With PBEsol, we obtain for a (100)-oriented Si2CGe surface (Pmn21) (10.0 Å thick film) (remark: doubtful: it includes the strain energy of another functional's geometry) a surface formation energy of 0.72 J/m2. With LDA, we obtain for a (11-20)-oriented CuInS2 surface (P63/mmc) (9.8 Å thick film) (remark: doubtful: it includes the strain energy of another functional's geometry) a surface formation energy of 0.57 J/m2.